First-principles data

Crystal	Symmetry	Case	Theory	Remark	Result
α-cristobalite SiO₂(101) surface with 4.9 single silanol groups per nm²	-	O atom (in C2H6ClO3Si; bonded to O and C; accepting an H bond from O) of the adsorbed product of the step O-SiMe2Cl* + O3 → O-SiMeCl(OOOMe)* (earlier: SiMe2Cl2 binds at O-H and loses Cl as HCl), surface coverage 0.61 nm⁻²	r2SCAN ΔSCF on r2SCAN+rVV10 geometries	not checked against measurements; the product may have lower forms; less sure, as electrons probably drifted into a level that the hole pulls down	chemical shift ΔEb of the oxygen 1s binding energy relative to oxygen bonded to oxygen in O₃ vapour -1.74 eV; O 1s binding-energy shift due to final-state effects (relative to O bonded to O in O₃ gas) -1.50 eV
monoclinic HfO2	P21/c	Sn on Hf's site next to interstitial H, net spin 1 μB at charge -2 and 0 μB at charge -3	HSE06	one charge is never the lowest (negative U); the pair isn't bound at some charges; the host also self-traps holes; such values missed their lab check	spectral width of the emission at T = 0 K (h⁺ capture, initial q = -3) 0.51 eV